{"compound": "Al4HfZrC5", "space_group": "R3m", "system": "neutral Al vacancy (site 3 of 4), 33-atom cell, from the pure elements", "method": "PET-OMat-S (machine-learned potential)", "formation enthalpy [eV]": 5.94}
{"compound": "ordered Sn0.25Si0.75C", "space_group": "#156", "system": "Sn-site Sb (Sb_Sn), biaxially strained by -1.5% in the ordered crystal's own (0001) plane, 1 out of 4", "method": "GGA-PBEsol", "calculated widest band gap in the vicinity of the Fermi level [eV]": 0.757, "calculated E_LUMO − E_HOMO [eV]": 0.000}
{"compound": "BiSbSe2Te", "space_group": "#160", "system": "two-dimensional (2D) nanosheet, 1 monolayer", "method": "PBE+D3(BJ)", "average nearest-neighbor distance [Å]": 2.899, "thickness t measured between outermost atomic centres [Å]": 7.260, "unit-cell parameter a [Å]": 4.138}
{"compound": "Ge2SbScSe5", "space_group": "#156", "system": "two-dimensional (2D) nanosheet, 1 monolayer", "method": "rev-vdW-DF2", "average nearest-neighbor distance [Å]": 2.759, "thickness t measured between outermost atomic centres [Å]": 13.13, "unit-cell parameter a [Å]": 3.965}
{"compound": "W3Re", "space_group": "Immm", "system": "(010) surface, 6.6 Å film", "method": "GGA-PBEsol", "vacuum work function [eV]": 4.93}
{"compound": "Al2NP", "space_group": "P3m1", "system": "(11-20) surface, 5.2 Å film", "method": "GGA-PBE", "E_vac − E_CBM [eV]": 3.96}
{"compound": "MgZn5O6", "space_group": "P31m", "system": "(10-10) surface, 4.9 Å film", "method": "PBE+D3(BJ)", "E_vac − E_CBM [eV]": 4.35}
{"compound": "AsGa3PSb", "space_group": "#44", "method": "GGA-PBEsol", "unit-cell parameter a [Å]": 4.060, "lattice parameter b [Å]": 4.061, "cell parameter along the c axis [Å]": 17.18}